Formula, Space group, Case, Theory, Remark, Result, lab value
gallium(II) sulfide, -, two-dimensional (2D) nanosheet, HSE06, -, IP 6.79 eV, -
NbN, -, "(10-10) film, about 10 Å thick", GGA-PBEsol, -, electron work function 3.75 eV, -
FeLi₂MnO₈V₂, C2/m, -, MACE-MPA-0 (machine-learned potential), -, bulk modulus B 90 GPa, -
Ge₂Sn (101̄1) surface, P3̄m1, "6.9 Å film, hydrogen-capped", GGA-PBEsol, -, IP 4.55 eV, -
ordered Zr₀.₅Ti₀.₅N, R3̄m, "neutral v_Ti, 28-atom cell", GGA-PBEsol, -, DOS near EF (about ±0.4 eV) 0.283 states/eV per atom, -
zircon-type scandium arsenate, -, -, LDA, -, mean atomic volume 11.2 Å³ per atom, -
Ta2TiC3, I4/mmm, "neutral Ta vacancy, 30-atom cell, from the pure elements", GGA-PBEsol, -, ΔEf 5.67 eV, -
Ca₂O₅STi₂, Amm2, -, SevenNet-0 (machine-learned potential), -, highest zone-center phonon frequency of the computed cell 813.8 cm^-1, -
CoNi₂Si₆, Immm, "Fe_Co, 1 in 4", GGA-PBEsol, -, DOS near EF (about ±0.4 eV) 0.176 states/eV per atom, -
Cu, Fm-3m, "(111) surface, 10.3 Å film", GGA-PBEsol, -, electron work function 4.96 eV, "work function 4.9 eV (single crystal, (111) face, photoemission)"
sodium zinc antimonide (100) surface, P4/nmm, 11.2 Å film, GGA-PBE, -, electron work function 3.62 eV, -
TaNb2MoAl12, Pmmm, "neutral Mo-on-Nb antisite, 32-atom cell", SCAN, -, DOS near EF (about ±0.4 eV) 0.331 states/eV per atom, -
tin dioxide (100) surface, I4/m, 10.7 Å film, GGA-PBEsol, -, E_surf 0.87 J/m², -
zinc-blende aluminum phosphide, F4̄3m, "neutral v_Al, 54-atom cell, P-rich", PET-OMat-S (machine-learned potential), -, ΔEf 3.86 eV, -
ZrTiP2Cl2, Pm, "sheet, 2 layers", HSE06, doubtful, IP 6.93 eV, -
B1 scandium phosphide, -, "Zr_Sc, 25% Zr", LDA, -, DOS near EF (about ±0.4 eV) 0.223 states/eV per atom, -
AlInS₃, Cm, "two-dimensional (2D) nanosheet, 3 layers", PBE+D3(BJ), doubtful, me* 0.44 m_0, -
PdPtSr, Imma, -, WC, doubtful: it includes the strain energy of another functional's geometry, excess enthalpy over a mechanical mixture of Fd3̄m SrPt₂ and Fd3̄m SrPd₂ -7.445 meV/atom, -
GeSi₃Sn₂ (112̄0) surface, P3m1, "6.3 Å film, hydrogen-capped", HSE06, -, IP 5.21 eV, -
HgGeNAs, P3m1, "(11-20) surface, 3.9 Å film", TPSS, -, CBM depth below vacuum 3.52 eV, -
AgRu (112̄0) surface, P6̄m2, 8.1 Å film, GGA-PBE, -, E_surf 1.14 J/m², -
O₃Sn₂Zn, -, two-dimensional (2D) nanosheet, GGA-PBE, -, CBM depth below vacuum 2.87 eV, -
chromium, -, "(111)-oriented slab, about 7 Å thick, with V for the outermost Cr", GGA-PBEsol, -, avg. NN distance rNN 2.327 Å; geometric thickness (center to center of the outermost atoms) 6.233 Å; shortest interatomic distance between a substituted site and the remainder of the film 2.298 Å, -
ordered W₀.₅Mo₀.₅SeTe, Pm, "two-dimensional (2D) nanosheet, 2 layers", PBE0@PBE, doubtful, CBM depth below vacuum 3.17 eV, -